Calculated properties

| Formula | Case | Functional | Remark | Result |
|---|---|---|---|---|
| scandium- and chlorine-doped TiO2 anatase (2 Sc in place of titanium and 2 Cl in place of oxygen in 8 formula units) | most stable of the configurations tested, unstressed, P1 space group | r2SCAN+rVV10 | not checked against measurements | calculated band gap 2.90 eV |
| AlN (wurtzite), Hf content 6.25% of cation sites, compensating cation vacancies 2.08% of cation sites | (0001) film, biaxial strain ε = -1%, one quasi-random cation arrangement in an Al44Hf3N48 cell | r2SCAN+rVV10 | the same calculation in HSE06 missed its lab check | calculated band gap (counting any defect levels) 3.19 eV |